Computed values

Task: estimate the r2SCAN result for BaNi₂Ir [R-3m].
Answer: Js 0.11 T and spin polarization at the Fermi level -80 %

Q: What does r²SCAN+U give for Cs2CeBr5 [Pnma]?
A: The Js is 0.037 T.

Task: estimate the r²SCAN+U result for Na2BaUF8 [P1].
Answer: Js 0.12 T

Q: What does r2SCAN give for Li3Zn2PtO6 [C2/m]?
A: The Js is 0.10 T and the spin polarization at the Fermi level is -81 %.

Task: estimate the r2SCAN result for TiNb4S8 [P63/mmc].
Answer: Js 0.009 T and spin polarization at the Fermi level 67 %

Task: estimate the r²SCAN+U+rVV10 result for InSnVCl₆ [P312].
Answer: Js 0.089 T

Q: What does r2SCAN give for Sc₂Ni₉Sn [P4/mmm]?
A: The Js is 0.11 T and the spin polarization at the Fermi level is -77 %.

Q: What does r²SCAN+rVV10 give for Rb3As2 [C2/c]?
A: The Js is 0.065 T and the spin polarization at the Fermi level is -98 %.

Task: estimate the r²SCAN+U result for NaRuMo2O8 [C2/m].
Answer: Js 0.067 T

Task: estimate the r2SCAN result for MnRh₆In₅ [Cmmm].
Answer: Js 0.29 T and spin polarization at the Fermi level 15 %

Q: What does r2SCAN give for Ni₅Pt₃ [P4/mmm]?
A: The Js is 0.58 T and the spin polarization at the Fermi level is -66 %.

Q: What does r²SCAN+U give for CsK₂PuF₆ [R3]?
A: The Js is 0.26 T.

Task: estimate the r²SCAN+U result for NiTi3Sb2(PO4)6 [R3].
Answer: Js 0.098 T

Q: What does r²SCAN+U+rVV10 give for Sr2CrBr6 [P21/c]?
A: The Js is 0.18 T.

Q: What does r2SCAN give for FeIrCuGa [F-43m]?
A: The Js is 0.70 T and the spin polarization at the Fermi level is -29 %.

Task: estimate the r²SCAN+rVV10 result for La₃CoTe [P6₃/m].
Answer: Js 0.23 T and spin polarization at the Fermi level -25 %

Q: What does r²SCAN+U give for CoFeV₄O₁₂ [P1]?
A: The Js is 0.34 T.

Task: estimate the r²SCAN+U result for Ni₂PuO₆ [Pnnm].
Answer: Js 0.46 T and spin polarization at the Fermi level 100 %

Q: What does r²SCAN+U give for ZnSc₂VO₆ [P1]?
A: The Js is 0.11 T.

Q: What does r2SCAN give for Fe₃Co₄Zn [P4/mmm]?
A: The Js is 1.88 T and the spin polarization at the Fermi level is -52 %.

Q: What does r²SCAN+rVV10 give for Fr₂AgPuBr₆ [Fm-3m]?
A: The Js is 0.16 T.

Task: estimate the r²SCAN+U result for BaSr₇Fe₈O₂₄ [Pm-3m].
Answer: Js 0.81 T and spin polarization at the Fermi level 93 %

Q: What does r2SCAN give for NiPd5Ga2 [Pbam]?
A: The Js is 0.14 T and the spin polarization at the Fermi level is -48 %.

Q: What does r2SCAN give for VCrFeAl [F-43m]?
A: The Js is 0.47 T and the spin polarization at the Fermi level is -98 %.

Task: estimate the r2SCAN result for CuZnCr₄Se₈ [F-43m].
Answer: Js 0.45 T and spin polarization at the Fermi level 69 %

Task: estimate the r2SCAN result for ScCr₂S₄ [Imma].
Answer: Js 0.63 T and spin polarization at the Fermi level 100 %

Task: estimate the r²SCAN+rVV10 result for C₁₈H₁₈CoN₄O₆ [P-1].
Answer: Js 0.080 T

Q: What does r²SCAN+rVV10 give for Ba₂Ca₄Bi₃F₂ [I4/mmm]?
A: The Js is 0.034 T and the spin polarization at the Fermi level is 81 %.

Q: What does r²SCAN+U+rVV10 give for Hg3FeO2F6 [R-3m]?
A: The Js is 0.41 T and the spin polarization at the Fermi level is 2 %.

Task: estimate the r2SCAN result for YbNp(PO₄)₂ [C2].
Answer: Js 0.23 T and spin polarization at the Fermi level 100 %

Q: What does r2SCAN give for Nb₂Fe₂₁B₆ [Fm-3m]?
A: The Js is 1.78 T and the spin polarization at the Fermi level is -43 %.

Q: What does r2SCAN give for Cu3Mo2O10 [P21/c]?
A: The Js is 0.056 T.